First-principles data

We ran PBE on Co substituting for Ni in ScNi2Si2 (I4/mmm) (10% Co) and found that its DOS near E_F (about ±0.4 eV) is 0.660 states/eV per atom, its electron spin polarization in an energy window around E_F is -1.92 %, its total spin magnetic moment of the cell is 0.835 μ_B and its maximum local spin moment is 0.351 μ_B. When 3C-silver is calculated with PBE, the DOS near E_F (about ±0.4 eV) is 0.290 states/eV per atom.